DFT results

Within PBE0-D3(BJ)/SMD//B3LYP-D4 with no outer waters, the half-reaction [Sn(HPO4)(OH)3(H2O)2]⁻(aq) + 2 H⁺(aq) + 2 e⁻ → [Sn(HPO4)(OH)(H2O)]⁻(aq) + 3 H2O (ligand, in any protonation state: phosphate) (remark: the same calculation in ωB97M-V/SMD missed its lab check; the method's mean absolute error on like measurements is 0.38 V) is found to have a standard electrode potential vs SHE of 0.39 V.